Within HSE06, orthorhombic copper beryllium bromide CuBeBr3 [Pmna] is found to have a calculated band gap Eg of 3.53 eV.
orthorhombic TmAsS [Pnma] was studied in r²SCAN, where its surface energy weighted by Wulff facet area fractions equals 0.73 J m-2, its flatness of the equilibrium crystal shape equals 1.13 and its formation energy of a 5 nm nanoparticle equals -1.651 eV/atom.
rhombohedral Mg5SiAs2 [R-3m] (ion: Mg, by: vacancy) was studied in the learned potential PET-MAD (on structures that it relaxed and DFT didn't), where its ML-potential V_Mg hopping barrier E_mig for the easiest percolating pathway equals 0.16 eV and its Mg vacancy migration barrier for 3D diffusion (machine-learning potential) equals 1.07 eV.
monoclinic Rh3CuSn2 intermetallic [C2/m] was studied in r²SCAN, where its theoretical density equals 10.98 g/cm3, its decomposition energy (negative if stable) equals 24 meV per atom, its cohesion energy equals 4.81 eV/atom and its N(EF) equals 0.34 per eV per atom.